When a Bi3Ba(311) slab (No. 221) (9.1 Å thick film) is calculated with PBEsol, the work function is 3.26 eV.